At the PBEsol ΔSCF on r2SCAN+rVV10 geometries level, a surface Mg atom (bonded to 5 O, and to O of the adsorbate; 0.2 Å above the adsorbate-free surface's top heavy atom; one of 2 alike) beside intact adsorbed HCOOH on clean MgO(100) surface (coverage 0.71 per nm²) (remark: at best metastable, as a reacted form is lower) shows a binding energy offset of the magnesium 2p3/2 photoemission peak from the substrate's own peak of 0.50 eV.